First-principles data

Formula & Space group & Case & Method & Remark & Result \\
\hline
orthorhombic V$_{2}$O$_{5}$ & #62 & F$_{O}$, on the 4c site with fractional coordinates (0.29, 0.25, 0.88) & DFT-HSE06 & - & transition level above valence band (+1/0) 2.51 eV; transition level below conduction band (+1/0) 1.05 eV \\
MgZnS2 & P-4m2 & Al on Mg's site & DD-RSH-CAM & further charges may be stable & transition level above valence band (+1/-1) 4.63 eV; transition level below conduction band (+1/-1) 0.08 eV \\
monoclinic Rb$_{3}$Tl$_{2}$I$_{5}$ & #12 & O$_{I}$, on the 2c site with fractional coordinates (0, 0, 0.5) & DFT-HSE06 & further charges may be stable & transition level above valence band (+1/-1) 1.09 eV; transition level below conduction band (+1/-1) 2.72 eV \\
rhombohedral Sr$_{7}$Zr(BO$_{3}$)$_{6}$ & #148 & Li$_{Sr}$, 18f site at (0.04, 0.46, 0.32) & DFT-HSE06 & further charges may be stable & transition level above valence band (0/-1) 0.96 eV; transition level below conduction band (0/-1) 4.91 eV \\
monoclinic TiSi$_{2}$O$_{6}$ & #15 & Ti$_{i}$ & DFT-HSE06 & further charges may be stable & transition level above valence band (+4/+3) 0.91 eV; transition level below conduction band (+4/+3) 4.31 eV; transition level above valence band (+3/+2) 3.11 eV; transition level below conduction band (+3/+2) 2.10 eV; transition level above valence band (+2/+1) 3.22 eV; transition level below conduction band (+2/+1) 2.00 eV \\
monoclinic ZrO$_{2}$ & - & S$_{O}$, at (0.43, 0.17, 0.66) on a 4e lattice site & DD-RSH-CAM & further charges may be stable & transition level above valence band (+4/+2) 2.30 eV; transition level below conduction band (+4/+2) 3.98 eV; transition level above valence band (+2/0) 2.86 eV; transition level below conduction band (+2/0) 3.42 eV; transition level above valence band (0/-2) 5.89 eV; transition level below conduction band (0/-2) 0.38 eV \\
perovskite BaZrS$_{3}$ & #62 & Cl$_{S}$, on the 4c site with fractional coordinates (0.5, 0.25, 0.56) & DFT-HSE06 & - & transition level above valence band (+1/0) 1.81 eV; transition level below conduction band (+1/0) 0.00 eV \\
monoclinic InAsSe$_{3}$ & #12 & Se$_{In}$ & DD-RSH-CAM & further charges may be stable & transition level above valence band (+1/-1) 0.53 eV; transition level below conduction band (+1/-1) 0.67 eV \\
orthorhombic MgSe$_{2}$O$_{5}$ & #60 & V$_{O}$, 8d site (0.19, 0.21, 0.16) & r2SCAN with HSE06 band edges & further charges may be stable & transition level above valence band (+2/+1) 1.27 eV; transition level below conduction band (+2/+1) 3.13 eV; transition level above valence band (+1/0) 1.67 eV; transition level below conduction band (+1/0) 2.72 eV \\
MgSn2O5 & Cmcm & Sb on Sn's site & DD-RSH-CAM & further charges may be stable & transition level above valence band (+1/0) 5.18 eV; transition level below conduction band (+1/0) 0.05 eV \\
orthorhombic Na$_{2}$Mg$_{2}$NiH$_{6}$ & #62 & V$_{Mg}$ & DFT-HSE06 & - & transition level above valence band (0/-1) 0.31 eV; transition level below conduction band (0/-1) 2.29 eV; transition level above valence band (-1/-2) 1.30 eV; transition level below conduction band (-1/-2) 1.30 eV \\
B1 MgO & - & (Ti$_{Mg}$–Na$_{Mg}$) defect complex & DFT-HSE06 & - & transition level above valence band (+1/0) 3.51 eV; transition level below conduction band (+1/0) 3.03 eV; transition level above valence band (0/-1) 5.38 eV; transition level below conduction band (0/-1) 1.16 eV \\
orthorhombic SrSc$_{2}$S$_{4}$ & #62 & S$_{i}$ & DFT-HSE06 & further charges may be stable & transition level above valence band (0/-2) 2.12 eV; transition level below conduction band (0/-2) 0.21 eV \\
monoclinic Mg$_{2}$NbN$_{3}$ & #15 & Nb$_{Mg}$ & DFT-HSE06 & further charges may be stable & transition level above valence band (+3/+2) 1.52 eV; transition level below conduction band (+3/+2) 0.79 eV; transition level above valence band (+2/+1) 1.86 eV; transition level below conduction band (+2/+1) 0.45 eV \\
wurtzite InAs & - & V$_{In}$ & r2SCAN+rVV10 with HSE06 band edges & - & transition level above valence band (+1/0) 0.46 eV; transition level below conduction band (+1/0) 0.00 eV \\
monoclinic HfZrO$_{4}$ & #7 & (V$_{O}$–N$_{O}$) defect complex, ordered alloy & DFT-HSE06 & a level of N_O–v_O may be missing & transition level above valence band (+3/+1) 1.87 eV; transition level below conduction band (+3/+1) 3.71 eV; transition level above valence band (+1/0) 4.02 eV; transition level below conduction band (+1/0) 1.56 eV; transition level above valence band (0/-1) 4.08 eV; transition level below conduction band (0/-1) 1.51 eV \\